Computed values

MACE-MPA-0 (machine-learned potential) gives MoNi7 [Fm-3m] a formation energy of 0.03 eV/atom. WC predicts that θ-Al2Cu [I4/mcm] (remark: doubtful: it includes the strain energy of another functional's geometry) has a formation energy of -0.18 eV/atom. When it is measured, the formation enthalpy is -9.75 kcal/mol, or -0.141 eV/atom (298 K). PET-OMat-S (machine-learned potential) gives HfIr₇ [Fm3̄m] a formation energy of -0.39 eV/atom. r²SCAN gives Zr₂B₃ [Cmcm] a formation energy of -0.94 eV/atom. SOGGA11 predicts that NbCoNiAl [F4̄3m] has a formation energy of -0.40 eV/atom. GGA-PBEsol predicts that CsBe2I5 [C2] has a formation energy of -1.03 eV/atom. GGA-PBEsol gives Cd2HgS2Se [Imm2] a formation energy of -0.46 eV/atom. r²SCAN predicts that Au₅Zn₄Pb [P4/mmm] has a formation energy of -0.16 eV/atom. r²SCAN predicts that ZrNiSi₃ [P2/m] has a formation energy of -0.63 eV/atom. GGA-PBEsol gives Nb₂MoO₈ [C2/m] a formation energy of -2.46 eV/atom. LDA gives In₅N₃As₂ [I4/mmm] (remark: doubtful: it includes the strain energy of another functional's geometry) a formation energy of 0.19 eV/atom. LDA gives Ni2CuIn [P4/mmm] a formation energy of -0.11 eV/atom. MACE-MPA-0 (machine-learned potential) gives Ti3N2O [C2/m] a formation energy of -2.07 eV/atom. PET-OMat-S (machine-learned potential) predicts that Co₃PdNi₂ [Amm2] has a formation energy of 0.03 eV/atom. r²SCAN gives CaPdSi₂Ge [I4mm] a formation energy of -0.50 eV/atom. GGA-PBEsol predicts that Ti₂MnIr₂CoAl₂ [P4̄m2] has a formation energy of -0.79 eV/atom. GGA-PBEsol predicts that Cs₂Te₅ [C2/m] has a formation energy of -0.55 eV/atom. GGA-PBEsol gives In3AlP2Sb2 [P-4m2] a formation energy of -0.16 eV/atom. GGA-PBEsol predicts that AuAlSTe [I2₁2₁2₁] has a formation energy of -0.37 eV/atom. GGA-PBEsol gives SrHSeBr [P6₃mc] a formation energy of -1.31 eV/atom. optB88-vdW gives C₈H₆Se₂ [P2₁/c] (remark: doubtful: it includes the strain energy of another functional's geometry) a formation energy of 0.12 eV/atom. r²SCAN predicts that ScSbY2O6 [R3] has a formation energy of -3.17 eV/atom. GGA-PBEsol predicts that Sn2GeC [P-6m2] has a formation energy of 0.66 eV/atom. LDA predicts that C20H12Cl2N4O4 [Cc] (remark: doubtful: it includes the strain energy of another functional's geometry) has a formation energy of -0.24 eV/atom.